First-principles data

Si2N2O, PKA on the N sublattice, sinoite structure, c < b < a, PKA bonded to 3 Si, 200-atom supercell, 0 K, recoil along [0.71 -0.33 1], 32° from the direction to a bonded neighbor, impact parameter 0.9 Å with the Si atom 1.4 Å ahead, single trajectory, PKA energy 29.7 eV | PBEsol on r2SCAN geometries (remark: not checked against measurements) | max. PE over trajectory frames (perfect lattice taken as zero): 20.23 eV
WS2, PKA on the S sublattice, 2H polytype, 3 W bonds, 150-atom cell, 0 K, lattice relaxed with r2SCAN+rVV10, recoil direction [-0.11 -0.89 1 -0.55], 104° from a bond, straight path passing 1.1 Å from the S atom 4.7 Å ahead, single trajectory, initial kinetic energy 15.7 eV | r2SCAN molecular dynamics | PE at 3.49 fs, referenced to the perfect lattice: 0.66 eV | PE at 5.87 fs, referenced to the perfect lattice: 1.56 eV | PE at 8.33 fs, referenced to the perfect lattice: 2.60 eV | PE at 12.22 fs, referenced to the perfect lattice: 4.23 eV | PE at 17.84 fs, referenced to the perfect lattice: 6.18 eV | PE at 27.2 fs, referenced to the perfect lattice: 7.77 eV